r2SCAN ΔSCF run on amorphous HfO2 between TiN(001) electrodes with 5.2 more O per nm², N atom (bonded to 5 Ti at 2.04 to 2.15 Å; 3.5 Å from the defect's centre; in the electrode's outer plane) at Si on Hf's site (3.1 Å into the amorphous HfO2 from the electrode's outer plane) in a stack (remark: atoms' shifts narrowly missed their lab check; one small model of the interface; the stack has a lower, rebuilt form) finished: N 1s core-level shift relative to the same atom in the defect-free structure = -0.18 eV
PBEsol run on polar orthorhombic (Pca21) ZrO2 with Gd on 3.12% of the cation sites and F on 1.56% of the anion sites, at zero stress, one Zr31GdO63F SQS realization, spatially uniform switching, roles of polar and spacer layers exchanged (remark: the same calculation in r2SCAN+rVV10 missed its lab check; real films switch at far lower fields) finished: forward-switching intrinsic E_c, from the steepest gradient of the energy–polarization path = 10.8 MV/cm, ideal coercive field from the steepest point of the switching energy profile, backward = 8.1 MV/cm
r2SCAN+rVV10 on rescaled rev-vdW-DF2 geometries run on F absorbed interstitially just under the Al-terminated (001) surface of CuAl2 (θ phase), 4 F* per cell, areal density 5.5 nm⁻², weakest-binding one moved to its minimum-energy site 2.15–5 Å under the surface, other F* staying adsorbed (remark: the same calculation in rev-vdW-DF2 missed its lab check on pure metals) finished: energy relative to the adsorbed state F* = 1.54 eV
ωB97M-V/SMD//B3LYP-D4 run on aqueous Ti(OH)2F-OTi(OH)3, before any attack on the bond shown by the dash finished: Wiberg bond index of the Ti–O bond to the leaving group = 1.05, intrinsic atomic orbital partial charge on the central titanium atom = 1.58 e, net atomic charge of the leaving O from IAO population analysis = -0.74 e, ε_HOMO = -11.323 eV, LUMO eigenvalue (state may have diffuse character) = 0.378 eV
r2SCAN+rVV10 run on Mg(EtCp)2 adsorbed on hydroxylated α-Al2O3(0001), with 15.3 bridging OH per nm², coverage 0.73 × 10¹⁴ cm⁻², molecular state (remark: not checked against measurements; partly dissociated, with a bond stretched by over 18%) finished: electronic adsorption energy ΔE_ads, exothermic negative = -1.22 eV
ωB97M-V//ωB97X-D3(BJ) run on gas-phase dissociative ionization e⁻ + Si(iPr)F2 → Si(iPr)F⁺ + F + 2 e⁻ (remark: not checked against measurements) finished: thermodynamic energy threshold E_thr at 0 K = 13.31 eV
r2SCAN + SOC run on A15 V3Ir in Pm-3n, r2SCAN structure finished: v_F (Fermi-surface average) = 4.27 ×10⁵ m/s
LAK + Boltzmann transport with a constant mean free path run on La2Rh7 in R-3m, r2SCAN structure (remark: the same calculation in r2SCAN missed its lab check; so anisotropic that a polycrystal's value can lie far from the mean) finished: weak-field ordinary Hall coefficient at 295 K with the magnetic field along the a axis = 0.283 ×10⁻¹⁰ m³/C, R_H (ordinary, B → 0, B ∥ c, T = 295 K, negative if electron-like) = 1.99 ×10⁻¹⁰ m³/C, orientation-averaged normal Hall coefficient at 295 K (low field, negative for n-type conduction) = 0.853 ×10⁻¹⁰ m³/C
PBEsol run on HfWSi in #62, at the r2SCAN equilibrium geometry, lattice constants ordered b < a < c finished: ballistic conductance per unit area across the (111) plane = 0.353 ×10¹⁵ S/m²
r2SCAN run on amorphous In-Ga-Zn oxide (In:Ga:Zn = 4:1:1), O atom (bonded to 2 In, 1 Ga and 1 Zn; 2.94 Å from the defect) at an O vacancy (charge 0; the missing O was bonded to 2 In, 1 Ga and 1 Zn; nearest metals Ga at 1.3 Å, In at 2.0 Å, In at 2.4 Å, Zn at 2.5 Å and In at 3.5 Å) (remark: not checked against measurements; a learned potential made the glass; with the core hole its sign may differ) finished: initial-state O 1s core-level binding energy shift relative to the O average in the defect-free film = 0.88 eV, initial-state chemical shift of the O 1s XPS binding energy from the same atom's defect-free value = 0.01 eV
PBE0-D3(BJ)//ωB97X-D3(BJ) run on gas-phase dissociative ionization e⁻ + In(EtCp)Me2 → InMe2⁺ + EtCp + 2 e⁻ (remark: not checked against measurements) finished: thermodynamic energy threshold E_thr at 0 K = 8.28 eV
transition-state theory on HSE06-D3(BJ)//r2SCAN+rVV10 with a ωB97M-V cluster correction run on amorphous SiO2 slab carrying 4.1 F atoms per nm² of surface, etch step (*O)2SiF2 + H(g) → (*O)SiHF2 + *O• (H• breaking the Si-O back bond, from the Si side), initial bond lengths of one Si at the site: Si–F 1.56, 1.58 Å and Si–O 1.60, 1.61 Å, 1.60 Å bond cleaved, 1.45 nm² cell (remark: r2SCAN+rVV10 missed its lab check on barriers; a lower path may exist; one patch of a glass that a learned potential made; one site of one small amorphous model; semilocal DFT tends to lower or remove radicals' barriers; the surface is metastable, as it has a lower form) finished: log10(r/s⁻¹) for barrier crossing per vacant site from the gas at 1 Torr and 25 °C = -41.3, log10(r/s⁻¹) for barrier crossing per vacant site from the gas at 1 Torr and 250 °C = -21.2, log10(r/s⁻¹) for barrier crossing per vacant site from the gas at 1 Torr and 600 °C = -10.6
B2GP-PLYP-D3(BJ)//ωB97X-D3(BJ) run on the gas-phase ion-pair formation e⁻ + CH2CN → CH2C⁻ + N⁺ + e⁻, parent molecule: cyanomethyl radical (remark: not checked against measurements) finished: thermodynamic energy threshold E_thr at 0 K = 20.46 eV
r2SCAN with semicore states run on non-crystalline In–Ga–Zn oxide with [In]:[Ga]:[Zn] = 2:1:1, O atom (bonded to 2 In and 1 Ga at 1.87 to 2.16 Å), sample 5, generated by quenching, no defect introduced (remark: such values missed their lab check; a learned potential made the glass) finished: nuclear quadrupole coupling constant C_Q of ¹⁷O = 4.49 MHz
LAK on r2SCAN geometries run on InGaZnO4 with an amorphous structure, O atom (bonded to 2 In and 1 Ga; to 3 In and 1 Ga without the defect; 3.65 Å from the defect) at interstitial H (charge -1; as H on metal; nearest metals Ga at 1.8 Å, In at 1.9 Å, Ga at 2.7 Å, Zn at 3.0 Å and In at 3.1 Å) (remark: such values missed their lab check; a learned potential made the glass; usually not the lowest form at this charge) finished: nuclear quadrupole coupling constant C_Q of ¹⁷O = 4.67 MHz
HSE06 run on diamond-cubic Ge in Fd-3m, vacancy of Ge next to a vacancy of Ge, at the measured lattice, charge -1, spin 1/2, about Cs symmetry, nucleus: Ge with 4 Ge at 2.45 to 2.54 Å, 3.97 Å from the atom with the most spin, mean of 2 alike (remark: this charge is never the stable one; may be spin-contaminated; the isotropic part lacks core polarization) finished: ⁷³Ge hyperfine principal value A_1 (ordered by increasing magnitude) = -7.77 MHz, intermediate-magnitude principal value of the ⁷³Ge hyperfine tensor = -7.88 MHz, principal ⁷³Ge HFCC of greatest magnitude = -11.4 MHz